Computed values

CsHf6N12Zr3 in C2/m / r²SCAN / bulk elastic modulus: 84 GPa
CaBiN in Pbcm / r2SCAN+rVV10 / bulk elastic modulus: 47 GPa
Cu3Mg2Rh in R-3m / r²SCAN / bulk elastic modulus: 120 GPa
Al3Ga4Ge3N13Zn3 in P6_3 / r²SCAN / bulk elastic modulus: 191 GPa
B8HfIn6NiO24 in R-3 / r²SCAN / bulk elastic modulus: 173 GPa
Co2O7V2 in P2_1/c / r2SCAN+U / bulk elastic modulus: 109 GPa
CuN2P in I-42d / r2SCAN+rVV10 / bulk elastic modulus: 228 GPa
BBiO5Te in P-1 / r²SCAN / bulk elastic modulus: 42 GPa